When slip along [001] on the (010) plane of SnO2 [P4_2/mnm, #136] (glide plane in the 0.92 Å interlayer gap) is calculated with DFT (r2SCAN) (remark: not checked against measurements), the unstable SFE with out-of-plane relaxation only is 3369 mJ/m², the position of the unstable stacking fault as a fraction of the slip vector (normal relaxation only) is 0.5 and the theoretical shear strength from the maximum slope of the γ-surface slip path, with relaxation only perpendicular to the slip plane is 33.89 GPa.

We ran rev-vdW-DF2//r2SCAN+rVV10 on the etch step *Al + *OH + HBr(g) → *Al-Br + H2O(g) (HBr turning OH into H2O) on AlN(0001), with OH on three in four of the top Al atoms and H2O on the rest (1.00 nm² cell) (remark: not checked against measurements; a higher saddle may lie on the way; other bonds change too; the polar slab has an unscreened field; the saddle covers only a later part of the step; the saddle covers only part of the step; the saddle may be that of another motion; the surface is metastable, as it has a lower form) and found that its activation energy of the reverse reaction starting from the adsorbed products is 0.04 eV.

We ran RPBE//r2SCAN+rVV10 on the reaction AlCl3(PMe3)* + 3 H* (on O) → Al vacancy holding 3 H + AlCl3(PMe3)(g) at a top Al atom (originally bonded to 3 O) on bare α-Al2O3(0001) (1.37 nm² cell) (remark: not checked against measurements; a state may be metastable) and found that its desorption energy of the volatile etch product is 1.05 eV.

We ran ωB97M-V//r2SCAN+rVV10 on SiMe3(OH) adsorbed on bare Si(100), with buckled dimers (p(2×2)) (coverage 0.85 per nm², intact) (remark: the same calculation in r2SCAN+rVV10 missed its lab check; at best metastable, as a reacted form is lower in r2SCAN+rVV10) and found that its adsorption energy, negative when adsorption is favourable is -1.51 eV.